DFT results

| compound | space group | method | paramagnetic DMFT band gap [eV] | DMFT mass enhancement | Sommerfeld coefficient γ per formula unit from DMFT [mJ/(mol K²)] | maximum DMFT instantaneous local moment √⟨m_z²⟩ [μ_B] | largest screened local moment along one axis from paramagnetic DMFT [μ_B] |
|---|---|---|---|---|---|---|---|
| tetragonal Ni$_2$Pt$_3$ | I4/mmm | PBEsol+DMFT at 600 K with a fixed double counting, paramagnetic | 0.0 | 1.48 | 33.4 | 1.07 | 0.35 |